DFT results

We ran r2SCAN + Landauer transport on interstitial O solute at an asymmetric Σ23 40.5° grain boundary in bcc Mo with (5 -14 3)/(-5 -13 6) boundary planes (site no. 17 of 86 in order of increasing energy from a machine-learning potential, 0.66 solutes per nm²) (remark: this method missed its lab check on pure metals' clean boundaries) and found that its solute-induced increase in specific grain boundary resistance is 0.047 fΩ m², its specific resistance (resistance × area) is 0.975 fΩ m², its electron reflection coefficient R (mean), (5 -14 3) side incidence is 54.6 %, its electron reflection coefficient R (mean), (-5 -13 6) side incidence is 53.9 % and its Landauer G/A is 0.5569 ×10¹⁵ S/m².